formula  space group  system  method  result
cubic Ba2CdSeO6  Fm-3m  -  DFT-PBEsol  reflectance at 589 nm 15.18 %; index of refraction at 589 nm 2.231; k at 589 nm 0.285; index of refraction at 193 nm 2.732; k at 193 nm 1.105
monoclinic TaW3S5Se3  Cm  -  vdW-DF-cx  D(E) averaged from about 0.4 eV below to about 0.4 eV above EF 0.259 states/eV per atom
rhombohedral BaSrRhSn  R3m  -  DFT-r2SCAN  density ρ 4.659 g/cm3; average nearest-neighbor distance ⟨dNN⟩ 3.020 Å; unit-cell parameter a 4.601 Å; average distance from the Sn site to its 3 nearest neighbors 2.658 Å
monoclinic Cs4PtO4  C2/m  under biaxial strain of -1.5% in the (001) plane  DFT-r2SCAN  volume 23.9 Å³/atom
trigonal NbW3S7Se  P3m1  external pressure of 2 GPa  rev-vdW-DF2  D(E) averaged from about 0.4 eV below to about 0.4 eV above EF 0.218 states/eV per atom
monoclinic Ca2RuPtO6  C2/m  -  DFT-r2SCAN  volume 11.4 Å³/atom
W3Mo3Ni2  P4mm  +1.5% shear strain between [001] and [110]  MS-PBEl  D(E) averaged from about 0.2 eV below to about 0.2 eV above EF 0.798 states/eV per atom
rhombohedral CoRhBr6  R-3  -  DFT-r2SCAN  volume 24.5 Å³/atom